Computed values

At the hybrid DFT (HSE06) level, the point defect Te_S in stannite Cu2HgGeS4 in I-42m (1 of 16 replaced) shows a calculated largest E_g near the Fermi energy of 0.982 eV and a calculated HOMO-LUMO gap of 0.982 eV. As measured, undoped Cu2HgGeS4 (high-temperature orthorhombic, Pmn21) has a band gap of 1.6 eV.

According to optPBE-vdW, Mg2CuGaSe4 in I-42m has a calculated largest E_g near the Fermi energy of 1.057 eV and a calculated HOMO-LUMO gap of 1.057 eV.